According to DFT (PBEsol), Sr2MgReS6 (I4/m, tetragonal) has a magnetic moment per atom of 0.02 μ_B/atom. According to HSEsol, TiMn2NbO8 (Cmmm, orthorhombic) (remark: not the ground state) has a magnetic moment per atom of 0.58 μ_B/atom. At the DFT (r2SCAN) level, Ba2SrCr2O7 (I4/mmm, tetragonal) shows a magnetic moment per atom of 0.33 μ_B/atom. According to DFT (PBE), TiZrN2 (P-6m2, hexagonal) has a magnetic moment per atom of 0.13 μ_B/atom. According to DFT (PBE), CaNi4O8 (R-3m) has a magnetic moment per atom of 0.14 μ_B/atom. According to WC, CoAg (P-6m2, hexagonal) (-3.6% strain along the [1-100] axis, no transverse cell relaxation) has a magnetic moment per atom of 0.85 μ_B/atom. According to PBE+U, NaHgVO4 (Cmcm, orthorhombic) has a magnetic moment per atom of 0.00 μ_B/atom. At the RPBE level, MnFeCoPd (P4mm, tetragonal) shows a magnetic moment per atom of 0.00 μ_B/atom. At the DFT (r2SCAN) level, MnSe (R-3m, rhombohedral) (at the lattice parameters of MnS) shows a magnetic moment per atom of 0.00 μ_B/atom. At the hybrid DFT (HSE06) level, NiHfO3 (R3c, rhombohedral) shows a magnetic moment per atom of 0.00 μ_B/atom. At the DFT (PBE) level, ZnNiO2 (C2/m, monoclinic) (remark: not the ground state) shows a magnetic moment per atom of 0.00 μ_B/atom. At the DFT (PBE) level, KYIrO4 (I4mm, tetragonal) shows a magnetic moment per atom of 0.00 μ_B/atom. According to DFT (r2SCAN), CrNiSe2 (P-3m1) (at 2.5 GPa) has a magnetic moment per atom of 0.50 μ_B/atom. According to revPBE, Cu2CoNi (I-4m2, tetragonal) has a magnetic moment per atom of 0.53 μ_B/atom. At the DFT (LDA) level, LaMnRuSi2 (I-4m2, tetragonal) shows a magnetic moment per atom of 0.47 μ_B/atom. At the PBE+D3(BJ) level, CuZnCl4 (P-4m2, tetragonal) shows a magnetic moment per atom of 0.15 μ_B/atom. According to DFT (PBE), FePtNi2 (Pmma, orthorhombic) (+2.4% strain applied along the [100] axis) has a magnetic moment per atom of 1.18 μ_B/atom. According to revPBE, Mn6PbGeC2 (P4/mmm) has a magnetic moment per atom of 0.88 μ_B/atom. According to DFT (PBEsol), MnO2 (Fd-3m) (-0.75% biaxial strain in the (001) plane) has a magnetic moment per atom of 1.00 μ_B/atom. In experiments on Mn2Sn (P63/mmc), the saturation moment per atom is 0.9 μB. According to revPBE, Ni2In-type Mn2Sn has a magnetic moment per atom of 1.94 μ_B/atom. At the DFT (r2SCAN) level, Bi4Mn3FeO12 (R3) shows a magnetic moment per atom of 0.35 μ_B/atom. At the PBEsol+U level, a 2D slab of CuCl2 (+3% in-plane uniaxial strain perpendicular to the shortest lattice vector) (remark: doubtful: it relaxed to a cell whose proportions differ from the given one's by over 8%) shows a magnetic moment per atom of 0.33 μ_B/atom. At the r2SCAN+rVV10 level, Ta3NbCo8 (R3m) shows a magnetic moment per atom of 1.04 μ_B/atom. According to DFT (PBE), Mn3FePd3Ni (Imm2) (-1.5% uniaxial strain along [100]) (remark: not the ground state) has a magnetic moment per atom of 2.02 μ_B/atom.